| Formula | Symmetry | Theory | Mean atomic volume [Å^3/atom] |
|---|---|---|---|
| Ni$_{2}$Re$_{7}$Ti$_{9}$ | P-31m, #162 | r2SCAN | 15 |